Lu2SeS2 [Pbcn] was studied in r2SCAN+rVV10, where its calculated VBM–CBM gap equals 2.13 eV. Within r2SCAN+rVV10, K4AgAsSe [R3m] is found to have a shear modulus of 8 GPa and a Young's modulus E of 22 GPa. Within DFT (r2SCAN), Ag$_{13}$Zn$_{2}$ [P$\bar{1}$] is found to have a formation energy of 0.03 eV atom⁻¹. Ti$_{5}$W$_{4}$Al$_{2}$B$_{4}$C$_{5}$ [P6$_{3}$/mmc] was studied in DFT (r2SCAN), where its net magnetic moment μ equals 0.00 μB/atom. Within DFT (r2SCAN), pentatungsten trisilicide [P4/nmm] is found to have a formation energy of -0.15 eV atom⁻¹. In the lab, W5Si3 (tetragonal, I4/mcm) shows a formation enthalpy of -195 kJ/mol (298 K). Sr$_{16}$Au$_{2}$Zr$_{3}$Ti$_{11}$O$_{48}$ [P1] was studied in r2SCANh, where its volume equals 12.4 A^3/atom. Within hybrid DFT (HSE06), Bi$_{3}$SBr$_{7}$ [P3m1] is found to have a calculated minimum direct energy gap of 3.15 eV. Within r2SCAN+rVV10, dibismuth tritelluride [P$\bar{3}$m1] is found to have a mass per unit volume of 7.46 g/cm³, a ΔE vs. competing phases of -59 meV/atom and a cohesive energy E$_{c}$ of 2.79 eV atom⁻¹. As measured, Bi2Te3 (R-3m) has a cohesive energy of 2.34 eV per atom (heats of formation). As measured, Bi2Te3 (rhombohedral, R-3m) has a density of 7.7 g/cm³ (293 K). Within DFT (r2SCAN), the (112) surface of Ac2Pd6Si [P4mm] is found to have a surface formation energy of 1.07 J/m2. Within DFT (r2SCAN), a (101)-oriented Sc$_{5}$O$_{7}$ surface [C2/m] is found to have a surface formation energy of 1.28 J/m2. Ca$_{4}$SnSe$_{5}$ [I4/m] was studied in r2SCAN+rVV10, where its volume equals 26.2 A^3/atom. Within hybrid DFT (HSE06), calcium silicon nitride [P2$_{1}$2$_{1}$2$_{1}$] is found to have a calculated minimum direct energy gap of 4.64 eV. When CaSiN2 (orthorhombic, Pbca) is measured, the optical gap is 4.16 eV (approximate value, diffuse reflection spectrum).